Simulation summary

| Compound | Space group | Case | Theory | Remark | Result |
|---|---|---|---|---|---|
| hydroxylated α-cristobalite SiO₂(101) (single silanols, 4.9 OH/nm²) | - | band of the O-H stretch of OH bonded to Si (2 modes per cell) at the reacting site before the step O-H* + InMe3 → O-InMe2* + CH4, A_cell = 1.6 nm² | r²SCAN+rVV10 | such values missed their lab check in r2SCAN+rVV10 | harmonic vibrational frequency (intensity-weighted average) 3773 cm-1; ν_anh (Morse estimate) 3582 cm-1; harmonic vibrational frequency upon H-to-D isotopic substitution 2747 cm-1 |
| diamond cubic Si | Fd-3m | N on Si's site next to Se on Si's site, charge +1, C3v symmetry, local vibrational mode: the only one, 2-fold degenerate | r²SCAN | - | harmonic wavenumber 676 cm-1; harmonic frequency calculated in the 64-atom host supercell 679 cm-1; harmonic frequency ω with nitrogen-15 substituted for the defect's nitrogen-14 atom 658 cm-1 |